First-principles data

Compound	Symmetry	Case	Theory	Remark	Result
C₆HCl₂N₃O₆	C2	under 1.5 GPa	rVV10	doubtful	hole effective mass (harmonic mean over directions) 4.356 m0
GaB₄NP₄	R3m	-	r²SCAN	-	formation energy per atom -0.12 eV/atom
ZnSnS	P3m1	-	r²SCAN	-	electronic density of states near the Fermi level (within about 0.2 eV) 0.324 states/eV per atom; average electron speed at the Fermi level 8.433 10⁵ m/s
ZnSnPb₂Te₄	R3̄m	-	OFR2	doubtful: it includes the strain energy of another functional's geometry	formation energy per atom -0.32 eV/atom
Ru3Ni	Imm2	-	r2SCAN+rVV10	-	computed Eg 0.00 eV
chalcopyrite CuBSe₂	-	biaxially strained by -1.5% in the (001) plane	HSE06	-	computed Eg 2.53 eV
GaCuBeSe₃	Cc	biaxially strained by +0.5% in the (001) plane	PBE0	-	computed smallest direct gap 2.737 eV
Nb₂TiPtS₈	P3m1	under 3 GPa	r2SCAN+D3(BJ)	-	unit-cell edge length a 3.393 Å; c 21.79 Å; density ρ 5.238 g/cm3; avg. NN distance rNN 2.425 Å; smallest first-neighbour distance of sulfur 2.351 Å; first-shell S bond distance (max.) 2.471 Å
GaSbO₄	C2/m	-	OFR2	doubtful	hole effective mass (harmonic mean over directions) 6.207 m0
MgTl₂Br₂Cl₂	I4/mmm	-	HSE06+BSE	-	refractive index at 589 nm including excitonic effects 2.314
PtNiTe₁₀	C2/m	biaxially strained by -2% in the (001) plane	r²SCAN	-	electronic density of states near the Fermi level (within about 0.4 eV) 0.368 states/eV per atom; total energy per atom referenced to zero strain 6.801 meV/atom; average in-plane stress (tensile positive) -1.931 GPa
C₁₈H₁₂N₂Se₂	P1̄	under 4 GPa	rVV10	-	unit-cell edge length a 3.294 Å; unit-cell parameter b 7.745 Å; c 12.48 Å; density ρ 2.229 g/cm3; avg. NN distance rNN 1.197 Å; smallest first-neighbour distance of carbon 1.084 Å